| Formula | Space group | Theory | Result |
|---|---|---|---|
| HfRhSi | Pnma | r²SCAN | NN Rh–Si separation 2.43 Å; NN Hf–Si separation 2.77 Å |
| Y2CuZn3 | Pmm2, orthorhombic | r²SCAN | NN Cu–Zn separation 2.51 Å; minimum Zn–Zn interatomic distance 2.52 Å; NN Y–Cu separation 3.04 Å; NN Y–Zn separation 3.04 Å |